Simulation summary

Formula	Case	Functional	Remark	Result
Ti-site co-substituted SrTiO3 perovskite (1 Sc + 1 Nb, 8-f.u. cell)	most favorable arrangement found, cell and ions relaxed, space group P1, referred to pseudo-cubic axes a ≤ b ≤ c	PBEsol on r²SCAN+rVV10 geometries	not checked against measurements; functionals give different space groups	average Born effective charge of Nb along the a axis 6.95 e; average Nb Born charge Z* parallel to b 8.10 e; mean Born effective charge Z*cc of Nb 8.11 e; average Born effective charge of Sc along the a axis 4.99 e; average Sc Born charge Z* parallel to b 5.14 e; mean Born effective charge Z*cc of Sc 5.14 e
Ti-site co-substituted CaTiO3 perovskite (1 Y + 1 Nb, 8-f.u. cell)	most favorable arrangement found, cell and ions relaxed, space group P1, referred to pseudo-cubic axes a ≤ b ≤ c	PBEsol on r²SCAN+rVV10 geometries	not checked against measurements	average Born effective charge of Nb along the a axis 7.77 e; average Nb Born charge Z* parallel to b 7.70 e; mean Born effective charge Z*cc of Nb 6.31 e; average Born effective charge of Y along the a axis 4.68 e; average Y Born charge Z* parallel to b 4.73 e; mean Born effective charge Z*cc of Y 4.58 e